First-principles data

With WC, we obtain for Mg2GaPN4 [Pmn21] a calculated largest eigenvalue gap in the neighborhood of the Fermi level of 2.580 eV and a calculated energy separation between the highest filled and lowest empty states of 2.580 eV.